Computed values

[r2SCAN+rVV10//rev-vdW-DF2] reaction RhCp(CO)* → Rh(CO)* + (Cp)* on Rh(100) (remark: this method puts whole depositions too far uphill; a ligand is bound by another atom than usual; an adsorbate's ring lies on the surface, and has nearly left its metal): surface reaction energy ΔE, each adsorbate in its own cell = -0.25 eV